{"compound": "β-Si3N4(0001) with 6.0 NH2 and 6.0 NH per nm²", "system": "reaction N-H* + FeCp2 → N-Fe(C5H5)* + CpH (first ligand exchange), 1.50 nm² cell", "method": "ωB97M-V//r2SCAN+rVV10", "remark": "r2SCAN+rVV10 missed its lab check on barriers; a spin crossing wasn't calculated; its electronic state is in doubt", "activation energy with respect to the adsorbed reactant [eV]": 2.80, "TS energy vs. separated reactants [eV]": 2.23, "reverse barrier from the adsorbed products [eV]": 0.94, "effective energy barrier including the desorption step (largest climb from any state to any later state) [eV]": 2.80}
{"compound": "α-cristobalite SiO2(101) with 4.9 single silanols per nm²", "system": "etch step (*O)3SiBr + HF(g) → (*O)3SiF + HBr(g) (HF replacing Br), 1.63 nm² cell", "method": "HSE06-D3(BJ)//r2SCAN+rVV10", "remark": "r2SCAN+rVV10 missed its lab check on barriers", "reaction barrier measured from the adsorbed initial state [eV]": 1.73}
{"compound": "H-terminated Ge(100)-(2×1) with one H per dimer atom", "system": "reaction Ge-H* + ZrCl4 → Ge-ZrCl3* + HCl (ligand exchange on a hydrogen-ended surface), periodic surface cell, 1.28 nm²", "method": "RPBE//r2SCAN+rVV10", "remark": "not checked against measurements", "activation energy with respect to the adsorbed reactant [eV]": 1.35, "TS energy vs. separated reactants [eV]": 1.86, "reverse barrier from the adsorbed products [eV]": 0.23, "effective energy barrier including the desorption step (largest climb from any state to any later state) [eV]": 1.86}